Computed values

- rubidium potassium silver oxide (Rb2KAgO) [P4/mmm, No. 123]: r²SCAN+rVV10 minimum K–O interatomic distance 2.62 angstrom, minimum Rb–O interatomic distance 2.77 angstrom, minimum Rb–Ag interatomic distance 3.81 angstrom
- Br8H2NaOs [C2/m, No. 12]: r²SCAN+rVV10 shifted to the HSE06 gap calculated blueshift of the absorption onset from the bandgap 0.07 eV, energy at which direct absorption first reaches 10 per micrometre 1.86 eV, direct optical absorption coefficient α at λ = 589 nm 22 per μm, ideal solar cell efficiency for a 0.5 μm thick absorber with direct absorption only 27.8 %